At the rMS-RPBEl level, a neutral Al-on-vanadium antisite defect (Al_V) in AlRh6V [P4/mmm, tetragonal] (32-atom cell, from the pure elements) (remark: doubtful: it includes the strain energy of another functional's geometry) shows a formation energy of -0.05 eV.